Computed values

formula	space group	case	functional	remark	result
MgSr2BaSi2O8	No. 164	substitutional europium on the strontium site, at the defect's most favorable μ limit	r²SCAN with HSE06 band edges	Its formation energy is below zero at every Fermi level, so either the crystal takes up this defect in bulk, or a competing phase that would limit it isn't listed	formation energy with Fermi level at valence band top (charge +1) -2.84 eV; formation energy with Fermi level at valence band top (charge 0) -0.17 eV
Ge2VI6	No. 12	-	r²SCAN+U+rVV10	-	exfoliation energy 13.2 meV/Å²; exfoliation energy 66 meV/atom; layer ionisation energy 5.60 eV
tulameenite (CuPt2Fe)	-	(001)-oriented surface, a half-occupied layer of FeCu termination above 2 Pt	r2SCAN meta-GGA	-	moment within spheres of topmost atoms (Fe) 3.50 μB
Gd11Y5O24	C2	(110) surface, ending in GdO2 over O, 2 Y, O, GdO2 and GdO3, from the bulk band edges	r2SCAN meta-GGA	-	electron affinity 1.0 eV
nordenskiöldine (CaSnB2O6)	-	interstitial hydrogen, at the defect's most favorable μ limit	r²SCAN with HSE06 band edges	-	formation energy with Fermi level in mid gap 1.08 eV
AlHo2	No. 62	(001)-oriented surface, Ho termination above Al	r2SCAN meta-GGA	-	outer atoms move out from slab middle (Ho) -0.09 Å
In2AgAsS2	No. 119	(100)-oriented surface, In2AgAsS2 termination above In2AgAsS2, from the bulk band edges	HSE06 hybrid DFT	-	electron affinity 4.9 eV
Ba0.5Sr0.5Cu2Ga	No. 166	substitutionally disordered alloy	r2SCAN meta-GGA	-	formation energy -0.3 eV per atom